| Crystal | Theory | Remark | Segregation energy referenced to the identical defect in bulk MoSi2 (negative values favor segregation) [eV] |
|---|---|---|---|
| diffusion of the interstitial O along the (211) twin boundary in C11b MoSi2 | RPBE | not checked against measurements | -1.91 |